Simulation summary

GeSi3 (P-4m2), niobium substitutional on silicon, ordered alloy, Wyckoff 2g, site coordination 2 Si + 2 Ge, d_avg = 2.38 Å | HSE06 hybrid DFT (remark: less sure for a partly filled d or f shell; a charge may not be stable; this method missed its lab check) | (1+/0) CTL above the VBM 0.37 eV | (1+/0) CTL below the CBM 0.55 eV | (0/1-) CTL above the VBM 0.57 eV | (0/1-) CTL below the CBM 0.36 eV
monoclinic HfO2 (P21/c), Ir on Hf's site, in its lowest form at each charge | r2SCAN meta-GGA (remark: not checked against measurements) | (0/1-) CTL above the VBM 2.01 eV | rate of change with pressure of E_T − E_V for the (0/-1) level 19 meV/GPa | pressure coefficient of the depth of the (0/-1) charge transition level below the conduction band edge -14 meV/GPa